Simulation summary

Formula & Space group & Case & Functional & Remark & Theoretical Eg (direct) [eV] \\
\hline
ordered In1.5Al0.5BN3 & #8 & under an applied pressure of 2.5 GPa & PBE0@PBE & - & 2.442 \\
AgAlB4C4 & #10 & - & DFT-HSE06 & - & 1.267 \\
ScInGa2O6 & #164 & applied [0001]–[1-100] shear of +4.5% & DFT-r2SCAN & - & 2.574 \\
ordered Ge0.5Sn0.5SSe & - & two-dimensional crystal, under an in-plane biaxial strain of +2.4% & DFT-PBE & - & 0.527 \\
ordered MoS0.5SeTe0.5 & #156 & - & DFT-r2SCAN & - & 1.522 \\
BSb (boron antimonide) & - & two-dimensional crystal & DFT-PBE & - & 0.309 \\
ordered PbSe0.75Te0.25 & #99 & - & rev-vdW-DF2 & - & 0.300 \\
AuCu5Cl6 & #156 & - & DFT-PBE & doubtful: the gap is so narrow that the bands may be crossed or inverted & 0.145 \\